Q: What does DFT-r2SCAN give for FeIr4Ni2Pd (space group Pm)?
A: The average nearest-neighbor distance at the 12-coordinate Ir site is 2.668 Å.

Task: estimate the DFT-PBEsol result for IrPd3Ni (space group Cm).
Answer: average nearest-neighbor distance at the 12-coordinate Ir site 2.675 Å

Q: What does DFT-PBEsol give for Co5Ir2 (space group C2/m)?
A: The average nearest-neighbor distance at the 12-coordinate Ir site is 2.525 Å.

Task: estimate the DFT-PBEsol result for Ir2Cu4Al (space group C2/m).
Answer: average nearest-neighbor distance at the 12-coordinate Ir site 2.636 Å

Task: estimate the DFT-r2SCAN result for Ir2Co8Ni (space group C2/m).
Answer: average nearest-neighbor distance at the 12-coordinate Ir site 2.583 Å

Task: estimate the DFT-PBEsol result for Co2Ag2CuIr (space group C2/m).
Answer: average nearest-neighbor distance at the 12-coordinate Ir site 2.715 Å